| Crystal | System | Theory | Remark | Closest Ta···Ta contact within the cluster [angstrom] | Shortest bond length to surface H [angstrom] | sum of the Bader charges of the cluster atoms [e] | Hirshfeld-partitioned net spin moment on the supported cluster [Bohr magnetons] | Energy to detach the cluster from the support with its shape held frozen (positive if bound) [eV] |
|---|---|---|---|---|---|---|---|---|
| cluster of 3 tantalum atoms on a silanized, (101)-oriented α-cristobalite SiO2 substrate with 2.4 trimethylsilyloxy and 2.4 OH groups per square nanometre | most stable three-dimensional or standing geometry | r2SCAN+rVV10 | an atom lies within the surface | 2.45 | 1.95 | 1.25 | 0.9 | 2.58 |